At the TASK level, trigonal Ga2Al4As3N3 (space group P3m1, #156) shows a reflectance at 589 nm of 20.32 %, a refractive index at 589 nm of 2.640, an extinction coefficient at 589 nm of 0.041, a refractive index at 193 nm of 2.342 and an extinction coefficient at 193 nm of 2.552.